DFT results

amorphous SiO2 with 4.1 F per nm², etch step (*O)3SiF + HCl(g) → (*O)2SiClF + *OH (HCl breaking the Si-O back bond), at the Si that starts bonded to F at 1.56, O at 1.61, O at 1.62 and O at 1.64 Å, whose 1.64 Å bond breaks, 1.45 nm² cell; transition-state theory on RPBE//r²SCAN+rVV10 (remark: r2SCAN+rVV10 missed its lab check on barriers; one patch of a glass that a learned potential made; one site of one small amorphous model; the surface is metastable, as it has a lower form); log₁₀ of the barrier-crossing rate (s⁻¹ per free site) from the gas phase at 25 °C and 1 Torr: -24.6; log₁₀ of the barrier-crossing rate (s⁻¹ per free site) from the gas phase at 250 °C and 1 Torr: -13.1; log₁₀ of the barrier-crossing rate (s⁻¹ per free site) from the gas phase at 600 °C and 1 Torr: -6.8
H-Si(110) surface with each top Si atom singly terminated, etch step (*Si)(*SiH)2Si(NH2) + HCl(g) → (*Si)(*SiH)SiCl(NH2) + *SiH2 (HCl breaking the Si-Si chain bond), 1.25 nm² cell; transition-state theory on HSE06-D3(BJ)//r²SCAN+rVV10 with a ωB97M-V cluster correction (remark: r2SCAN+rVV10 missed its lab check on barriers); log₁₀ of the barrier-crossing rate (s⁻¹ per free site) from the gas phase at 25 °C and 1 Torr: -20.9; log₁₀ of the barrier-crossing rate (s⁻¹ per free site) from the gas phase at 250 °C and 1 Torr: -10.7; log₁₀ of the barrier-crossing rate (s⁻¹ per free site) from the gas phase at 600 °C and 1 Torr: -5.3; log10 of the rate constant in s⁻¹ for reaction from the adsorbed state at 25 °C: -15.5; log10 of the rate constant in s⁻¹ for reaction from the adsorbed state at 250 °C: -3.3; log10 of the rate constant in s⁻¹ for reaction from the adsorbed state at 600 °C: 3.2